When BaSb<sub>2</sub>Se<sub>4</sub> (space group Cc) is calculated with r2SCAN+rVV10, the average Bader volume per Ba atom is 27.4 Å^3, the average Bader volume per Sb atom is 25.0 Å^3 and the average Bader volume per Se atom is 32.9 Å^3.

When CoZnIn (space group Pmmm) is calculated with r2SCAN, the Re(ε) at 633 nm is -2.1 and the imaginary part of the dielectric constant at a wavelength of 633 nm is 20.